{"formula": "amorphous phase of In-Ga-Zn-O with 1:3:6 cation stoichiometry", "case": "In atom (neighbours O at 2.09, 2.10, 2.11, 2.24, 2.30 and 2.31 Å; nearest metal Zn at 2.98 Å; 4.73 Å from the defect) at an O vacancy (charge +1; the missing O was bonded to 4 Zn; nearest metals Zn at 1.8 Å, Zn at 2.1 Å, Zn at 2.7 Å, Zn at 2.8 Å and Ga at 3.5 Å)", "xc": "HSE06 on r2SCAN geometries", "remark": "a learned potential made the glass; this form is never the stable one in HSE06", "l = 0 component of the spin population in the atom's PAW augmentation sphere [electrons]": 0.002, "n_p↑ − n_p↓ within the atomic PAW sphere [electrons]": 0.000, "d component of the site-projected spin magnetisation (PAW sphere) [electrons]": 0.000}
{"formula": "amorphous phase of In-Ga-Zn-O with 1:4:1 cation stoichiometry", "case": "Ga atom (neighbours O at 1.83, 1.86, 1.86 and 1.89 Å; nearest metal Ga at 2.82 Å; 2.0 Å from the defect) at an O vacancy (charge +1; the missing O was bonded to 1 In and 2 Ga; nearest metals Ga at 1.8 Å, Ga at 2.0 Å, In at 3.1 Å, Ga at 3.2 Å and Zn at 3.3 Å)", "xc": "LAK on r2SCAN geometries", "remark": "a learned potential made the glass; this form is never the stable one in HSE06", "l = 0 component of the spin population in the atom's PAW augmentation sphere [electrons]": 0.004, "n_p↑ − n_p↓ within the atomic PAW sphere [electrons]": 0.009, "d component of the site-projected spin magnetisation (PAW sphere) [electrons]": 0.009}
{"formula": "amorphous phase of In-Ga-Zn-O with 3:1:1 cation stoichiometry", "case": "In atom (neighbours O at 2.10, 2.11, 2.19, 2.21, 2.22 and 2.33 Å; nearest metal In at 3.00 Å; 3.0 Å from the defect) at interstitial H (charge 0; as H on metal; nearest metals Zn at 1.7 Å, Zn at 2.0 Å, In at 2.9 Å, In at 3.0 Å and In at 3.2 Å)", "xc": "r²SCAN", "remark": "a learned potential made the glass; the structure isn't a minimum in HSE06; this form is never the stable one in HSE06", "l = 0 component of the spin population in the atom's PAW augmentation sphere [electrons]": -0.002, "n_p↑ − n_p↓ within the atomic PAW sphere [electrons]": -0.002, "d component of the site-projected spin magnetisation (PAW sphere) [electrons]": 0.000}
{"formula": "indium gallium oxide (amorphous, 1 In per 1 Ga)", "case": "In atom (neighbours O at 2.02, 2.15, 2.18, 2.18, 2.24 and 2.25 Å; nearest metal In at 3.13 Å; 5.2 Å from the defect) at an O vacancy holding one H (charge 0; as H on metal; the missing O was bonded to 3 Ga; nearest metals Ga at 1.8 Å, In at 2.0 Å, Ga at 2.7 Å, Ga at 3.3 Å and Ga at 3.4 Å)", "xc": "LAK on r2SCAN geometries", "remark": "a learned potential made the glass; this form is never the stable one in HSE06", "l = 0 component of the spin population in the atom's PAW augmentation sphere [electrons]": 0.002, "n_p↑ − n_p↓ within the atomic PAW sphere [electrons]": 0.002, "d component of the site-projected spin magnetisation (PAW sphere) [electrons]": 0.001}
{"formula": "gallium zinc oxide (amorphous, 1 Ga per 5 Zn)", "case": "Zn atom (neighbours O at 1.84, 1.85 and 1.93 Å; nearest metal Zn at 2.78 Å; 4.46 Å from the defect) at an O vacancy (charge +1; the missing O was bonded to 5 Zn; nearest metals Zn at 2.2 Å, Zn at 2.2 Å, Zn at 2.3 Å, Zn at 2.4 Å and Zn at 2.7 Å)", "xc": "r²SCAN", "remark": "a learned potential made the glass; it may ionize in a larger cell; this form is never the stable one in HSE06", "l = 0 component of the spin population in the atom's PAW augmentation sphere [electrons]": 0.003, "n_p↑ − n_p↓ within the atomic PAW sphere [electrons]": 0.003, "d component of the site-projected spin magnetisation (PAW sphere) [electrons]": 0.003}
{"formula": "amorphous In-Ga-Zn oxide (In:Ga:Zn = 2:1:2)", "case": "O atom (neighbours Ga at 1.85 Å (which has 3 O), Zn at 2.13 Å (5 O), Zn at 2.14 Å (5 O), In at 2.26 Å (5 O); 2.87 Å from the defect) at an O vacancy (charge +1; the missing O was bonded to 2 In, 1 Ga and 1 Zn; nearest metals Ga at 1.8 Å, Zn at 1.9 Å, In at 2.7 Å, In at 2.7 Å and Zn at 3.3 Å)", "xc": "HSE06 on r2SCAN geometries", "remark": "a learned potential made the glass; this form is never the stable one in HSE06", "l = 0 component of the spin population in the atom's PAW augmentation sphere [electrons]": 0.004, "n_p↑ − n_p↓ within the atomic PAW sphere [electrons]": 0.040}
{"formula": "indium gallium oxide (amorphous, 2 In per 1 Ga)", "case": "In atom (neighbours O at 2.15, 2.16, 2.19, 2.20 and 2.32 Å; nearest metal In at 3.09 Å; 2.14 Å from the defect) with the most spin in its sphere at an O vacancy (charge +1; the missing O was bonded to 4 In; nearest metals In at 2.1 Å, In at 2.2 Å, In at 2.3 Å, In at 2.7 Å and Ga at 3.6 Å)", "xc": "r²SCAN", "remark": "a learned potential made the glass; this form is never the stable one in HSE06", "l = 0 component of the spin population in the atom's PAW augmentation sphere [electrons]": 0.064, "n_p↑ − n_p↓ within the atomic PAW sphere [electrons]": 0.057, "d component of the site-projected spin magnetisation (PAW sphere) [electrons]": 0.011}
{"formula": "gallium zinc oxide (amorphous, 2 Ga per 1 Zn)", "case": "Ga atom (neighbours O at 1.83, 1.88 and 1.90 Å; H at 1.84 Å; nearest metal Ga at 2.75 Å; 1.64 Å from the defect) at an O vacancy holding one H (charge 0; as H on metal; the missing O was bonded to 3 Ga; nearest metals Ga at 1.6 Å, Ga at 1.9 Å, Ga at 2.1 Å, Ga at 3.6 Å and Ga at 3.6 Å)", "xc": "r²SCAN", "remark": "a learned potential made the glass; this form is never the stable one in HSE06", "l = 0 component of the spin population in the atom's PAW augmentation sphere [electrons]": 0.051, "n_p↑ − n_p↓ within the atomic PAW sphere [electrons]": 0.051, "d component of the site-projected spin magnetisation (PAW sphere) [electrons]": 0.012}
{"formula": "low-density a-InGaZnO4 model with ρ = 5.53 g·cm⁻³", "case": "In atom (neighbours O at 2.10, 2.13, 2.13, 2.14 and 2.18 Å; nearest metal Zn at 2.96 Å; 5.89 Å from the defect) at an O vacancy holding one H (charge 0; as H on metal; the missing O was bonded to 2 In and 1 Ga; nearest metals Ga at 1.7 Å, In at 2.6 Å, Ga at 2.9 Å, Zn at 3.2 Å and Ga at 3.5 Å)", "xc": "LAK on r2SCAN geometries", "remark": "a learned potential made the glass; it may ionize in a larger cell; this form is never the stable one in HSE06", "l = 0 component of the spin population in the atom's PAW augmentation sphere [electrons]": 0.007, "n_p↑ − n_p↓ within the atomic PAW sphere [electrons]": 0.000, "d component of the site-projected spin magnetisation (PAW sphere) [electrons]": 0.000}
{"formula": "amorphous phase of In-Ga-Zn-O with 5:1:6 cation stoichiometry", "case": "In atom (neighbours O at 2.08, 2.11, 2.12, 2.13 and 2.19 Å; nearest metal Ga at 3.07 Å; 4.79 Å from the defect) at an O vacancy (charge +1; the missing O was bonded to 2 In and 1 Ga; nearest metals Ga at 1.6 Å, In at 2.0 Å, Zn at 3.2 Å, Zn at 3.3 Å and In at 3.3 Å)", "xc": "LAK on r2SCAN geometries", "remark": "a learned potential made the glass; this form is never the stable one in HSE06", "l = 0 component of the spin population in the atom's PAW augmentation sphere [electrons]": 0.001, "n_p↑ − n_p↓ within the atomic PAW sphere [electrons]": 0.001, "d component of the site-projected spin magnetisation (PAW sphere) [electrons]": 0.001}
{"formula": "indium zinc oxide (amorphous, 5 In per 1 Zn)", "case": "Zn atom (neighbours O at 1.88, 1.98, 1.98 and 2.05 Å; H at 1.75 Å; nearest metal In at 2.91 Å; 1.75 Å from the defect) at interstitial H (charge 0; as H on metal; nearest metals Zn at 1.7 Å, In at 2.1 Å, In at 3.0 Å, In at 3.1 Å and In at 3.2 Å)", "xc": "HSE06 on r2SCAN geometries", "remark": "a learned potential made the glass; the structure isn't a minimum in HSE06; this form is never the stable one in HSE06", "l = 0 component of the spin population in the atom's PAW augmentation sphere [electrons]": -0.018, "n_p↑ − n_p↓ within the atomic PAW sphere [electrons]": -0.010, "d component of the site-projected spin magnetisation (PAW sphere) [electrons]": 0.086}
{"formula": "amorphous In-Ga-Zn oxide (In:Ga:Zn = 4:1:1)", "case": "In atom (neighbours O at 2.12, 2.19, 2.20, 2.28, 2.30 and 2.31 Å; nearest metal Ga at 3.13 Å; 3.01 Å from the defect) at interstitial H (charge 0; as H on metal; nearest metals In at 2.2 Å, In at 2.6 Å, Ga at 2.6 Å, In at 2.7 Å and In at 3.0 Å)", "xc": "LAK on r2SCAN geometries", "remark": "a learned potential made the glass; the structure isn't a minimum in HSE06; this form is never the stable one in HSE06", "l = 0 component of the spin population in the atom's PAW augmentation sphere [electrons]": -0.001, "n_p↑ − n_p↓ within the atomic PAW sphere [electrons]": -0.001, "d component of the site-projected spin magnetisation (PAW sphere) [electrons]": 0.000}